Within transition-state theory on optB88-vdW//r²SCAN+rVV10, the reaction CoCp(CO)2 → Co(C5H5)(CO)* + CO* (CoCp(CO)2 = dicarbonyl(cyclopentadienyl)cobalt) at a full inhibitor layer of acetylacetone (enol) (bound by Hacac → C5H7O2* + ½ H2; 2.5 per nm²) on bare Ru(0001) slab (surface cell area 1.57 nm², p = 10 Pa) (remark: not checked against measurements; from a constrained structure, not a true saddle; its electronic state is in doubt; the inhibitors move aside, over an unknown barrier; the top may be a constrained point on the way into the layer; with estimated vibrations) is found to have a log10(r_net / s⁻¹) per site at 150 °C, competing reactions neglected of -2.6, a log10(r_net / s⁻¹) per site at 250 °C, competing reactions neglected of -2.3 and a log10(r_net / s⁻¹) per site at 350 °C, competing reactions neglected of -2.5.
The reaction O-H* + MoCp2H2 → O-MoH(C5H5)2* + H2 (MoCp2H2 = bis(cyclopentadienyl)dihydridomolybdenum) at a full inhibitor layer of bis(dimethylamino)dimethylsilane (bound by SiMe2(NMe2)2 + H* → SiC4H12N* + C2H7N; 2.1 per nm²) on amorphous SiO2 surface with an OH density of 4.1 nm⁻² (surface cell area 1.45 nm², p = 10 Pa) was studied in transition-state theory on ωB97M-V//r²SCAN+rVV10 (remark: not checked against measurements; a spectator ligand has slipped on or left its metal; an unconfirmed saddle; one patch of a glass that a learned potential made; the separated products may be too high; the slab has a lower form; with estimated vibrations), where its log10(r_net / s⁻¹) per site at 150 °C, competing reactions neglected equals -27.9, its log10(r_net / s⁻¹) per site at 250 °C, competing reactions neglected equals -22.7 and its log10(r_net / s⁻¹) per site at 350 °C, competing reactions neglected equals -19.1.